[r²SCAN] TiNiRuGa (space group F-43m, #216): Ti 3d PDOS per atom integrated over occupied states = 2.8, titanium 3d band centre (filled states only, Fermi level at zero) = -2.69 eV, Ni 3d PDOS per atom integrated over occupied states = 8.8, nickel 3d band centre (filled states only, Fermi level at zero) = -2.73 eV, Ru 4d PDOS per atom integrated over occupied states = 7.5, ruthenium 4d band centre (filled states only, Fermi level at zero) = -2.83 eV